Q: What does HSE06 on r2SCAN geometries give for an O atom (bonded to 2 Ga and 1 Zn at 1.83 to 1.95 Å) in InGaZnO4 in a low-density amorphous state at 5.53 g/cm³ (pristine structure from quench run 5) (remark: such values missed their lab check; a learned potential made the glass)?
A: The ¹⁷O quadrupolar coupling constant C_Q is 5.14 MHz.